Calculated properties

rev-vdW-DF2 predicts that scission of surface-bound SiFCH3 into surface-bound CH3 and SiF on Ru(0001) (remark: not checked against measurements) has a reaction energy with each species adsorbed separately of -0.48 eV.

r2SCAN+rVV10//rev-vdW-DF2 gives the dissociation of adsorbed H2 into 2 H adatoms on Mo(110) with C6H6 preadsorbed at 1.1 nm⁻² (1.75 nm² of surface per periodic cell) (remark: not checked against measurements) a reaction energy with each species adsorbed separately of -1.18 eV.

HSE06-D3(BJ)//r2SCAN+rVV10 gives the reaction [CH3O3S]* + Hf(NMe2)4 → NMe2* + [CH3O3S]Hf(NMe2)3 (Hf(NMe2)4 = tetrakis(dimethylamido)hafnium) at a full inhibitor layer of methanesulfonic acid (bound by MeSO3H + OH* → CH3SO3* + H2O; 3.4 per nm²) on OH-terminated amorphous SiO2 (4.1 OH nm⁻²) (cell footprint 1.45 nm²) (remark: not checked against measurements; one patch of a glass that a learned potential made; the slab has a lower form) an E(adsorbed products) − E(separated reactants) of -1.55 eV.

r2SCAN+rVV10//rev-vdW-DF2 gives the reaction Ir(cyclo[CH2CH2CHCHCH2CHCHCH])(EtCp)* → Ir(EtCp)* + cyclo[CH2CH2CHCHCH2CHCHCH]* on Al/Ir-terminated IrAl(110) (remark: this method puts whole depositions too far uphill) a reaction energy with each species adsorbed separately of -0.41 eV.

rev-vdW-DF2 predicts that the reaction Rh(Me-amd)(CO)2* + O* → Rh(CO)2* + CH3NC(CH3)(O)NCH3* on Rh(111) (Me-amd: N,N'-dimethylacetamidinate) (remark: this method puts whole depositions too far uphill) has a reaction energy with each species adsorbed separately of 0.89 eV.

optB88-vdW//r2SCAN+rVV10 predicts that the reaction [C5HF6O2]* + Mo(CO)6 → [C5HF6O2]Mo(CO)5* + CO at a full inhibitor layer of hexafluoroacetylacetone (enol) (bound by Hhfac → C5HO2F6* + ½ H2; 2.0 per nm²) on clean (110) surface of tungsten (cell footprint 1.48 nm²) (remark: not checked against measurements) has an E(adsorbed products) − E(separated reactants) of -0.07 eV.

rev-vdW-DF2 predicts that loss of one I atom from adsorbed SiCl2I to the surface, forming SiCl2* and I*, on Si-terminated Mo3Si(110) (remark: not checked against measurements) has a reaction energy with each species adsorbed separately of 0.00 eV.